First-principles data

monoclinic Al3N4Y [Cm, monoclinic], chlorine at an interstitial site, an ordered alloy; HSE06 (remark: this charge state isn't settled); Cl–N nearest-neighbour bond length for charge +1: 1.69 Å; Cl–N nearest-neighbour bond length for charge 0: 2.21 Å; Cl–Al nearest-neighbour bond length for charge -1: 2.31 Å
orthorhombic silicon carbodiimide nitride [Aea2, orthorhombic], chlorine at an interstitial site; HSE06; Cl–N nearest-neighbour bond length for charge +1: 1.76 Å; Cl–N nearest-neighbour bond length for charge 0: 2.42 Å; Cl–C nearest-neighbour bond length for charge -1: 1.92 Å
sinoite (disilicon dinitride oxide), chlorine at an interstitial site; DD-RSH-CAM; Cl–N nearest-neighbour bond length for charge +1: 1.74 Å; Cl–O nearest-neighbour bond length for charge 0: 2.24 Å; Cl–O nearest-neighbour bond length for charge -1: 2.65 Å